{"formula": "wurtzite AlN", "case": "aluminum-site hafnium, charge 0, spin 1/2, about Cs symmetry, nucleus: N with 3 Al at 1.87 to 1.90 Å and 1 Hf at 2.10 Å, 2.1 Å from the atom with the most spin", "xc": "r²SCAN on HSE06 geometries", "¹⁴N NQCC [MHz]": -0.61, "∫(ρ↑ − ρ↓) dV over the atom's Voronoi cell [electrons]": 0.048}